{"compound": "hexagonal MoSeS", "space_group": "P-6m2, no. 187", "system": "absolute temperature 600 K", "method": "r²SCAN+rVV10", "frequency below which heat is carried (50%) [cm-1]": 93, "frequency below which heat is carried (90%) [cm-1]": 153}
{"compound": "orthorhombic MgZnO2", "space_group": "Pna21, no. 33", "system": "absolute temperature 300 K", "method": "DFT (r2SCAN)", "frequency below which heat is carried (50%) [cm-1]": 69, "frequency below which heat is carried (90%) [cm-1]": 155}
{"compound": "Mn3Ni2", "space_group": "P4/mmm", "system": "at 300 K", "method": "DFT (r2SCAN)", "frequency below which heat is carried (50%) [cm-1]": 129, "frequency below which heat is carried (90%) [cm-1]": 196}
{"compound": "ZnScInS4", "space_group": "Imma", "system": "at 600 K", "method": "DFT (r2SCAN)", "frequency below which heat is carried (50%) [cm-1]": 37, "frequency below which heat is carried (90%) [cm-1]": 125}